First-principles data

## ZnNaSb (space group P4/nmm, No. 129), r2SCAN lattice parameters and atomic positions
r2SCAN meta-GGA results
remark: it has a gap, or nearly one, in some functional, so may be no metal
mean Fermi velocity v_F: 4.71 ×10⁵ m/s

## Σ3 (111)[1-10] symmetric tilt grain boundary in fcc Cu, tension ⊥ GB, T = 0 K, fixed lateral cell, 12-site bicrystal, min. width 2.5 Å, GB–GB distance 12 Å, E_cut 450 eV, ε vs. clean bicrystal length, tension > 0
RPBE results
normal stress under 18% tensile strain: 18.6 GPa
normal stress under 18.75% tensile strain: 18.8 GPa

## CH3C_ads → CH2C_ads + H_ads on silicon-terminated Mo5Si3(110)
harmonic transition-state theory on optB88-vdW//rev-vdW-DF2 results
remark: the same calculation in rev-vdW-DF2 missed its lab check on barriers
log10(k_1/s⁻¹), forward step, T = 200 °C: 6.7
log10(k_1/s⁻¹), forward step, T = 300 °C: 7.7
log10(k_1/s⁻¹), forward step, T = 400 °C: 8.4
common logarithm of the rate constant of the back reaction in s⁻¹ per site, at 300 °C and unit coverages: 8.0

## wurtzite-type Al0.75Sc0.25N with gallium substituted on 8.33% of the cation sites, (0001) film, in-plane biaxial strain 0%, a single quasi-random Al32Sc12Ga4N48 configuration
r2SCAN meta-GGA results
remark: not checked against measurements
stiffened longitudinal acoustic velocity along c: 9.09 km s⁻¹